DFT results

[PET-MAD-S 1.6 (machine-learned potential)] ScInAlN3 in P3m1: ΔHf = -1.12 eV/atom
[r2SCAN+D3(BJ)+SOC] Hf3STe3Se2 in P1, #1 (remark: doubtful: it includes the strain energy of another functional's geometry): ΔHf = -1.31 eV/atom